Within GGA-PBEsol, Cs4SnGeBr12 in R-3m is found to have an E_f of -1.37 eV/atom.

Within GGA-PBE, LaLu3S4 in Pm-3m is found to have an E_f of -1.83 eV/atom.

Hf4W2SiGeO16 in P-4m2 was studied in GGA-PBEsol, where its E_f equals -2.58 eV/atom.

Within GGA-PBE, CoAg in Pm-3m is found to have an E_f of 0.56 eV/atom.